## Hf1 O3 Tl2 (space group P2_1)
r2SCAN+rVV10 results
cell volume per atom: 19.9 Å³/atom

## KBa2Sr2Ca2H5S4 (space group Ccce)
r2SCAN results
cell volume per atom: 23.1 Å³/atom